rev-vdW-DF2//r2SCAN+rVV10 predicts that (dimethylamino)trimethylsilane adsorbed on amorphous SiO2 with Si-bound CH3 groups at an areal density of 4.1 nm⁻² (simulation cell cross-section 1.45 nm²) (remark: not checked against measurements; one patch of a glass that a learned potential made; the slab may have a lower form) has a molecular E_ads, negative for exothermic adsorption of -0.58 eV.